First-principles data

TS2 (Ga–N bond cleavage, GaN model cluster Ga(NH2)2(NH3)-NHGa(NH2)2(NH3), aqueous HF + H3O⁺ etchant), 3 further explicit waters, etchant at 1 mol/L, its parts already together, a path on which the metal first binds the new group; at this point: Ga-N breaks by ωB97M-V/SMD//B3LYP-D4 → Wiberg bond index of the Ga–N bond to the leaving group 0.11, central Ga atomic charge (IAO) 1.30 e, IAO charge q(N) of the leaving atom -1.00 e